Simulation summary

DFT (r2SCAN) gives tetragonal titanium copper antimonide (Ti₅CuSb₂) [I4/mcm, #140] a shear modulus of 62 GPa and a Young's modulus of 158 GPa.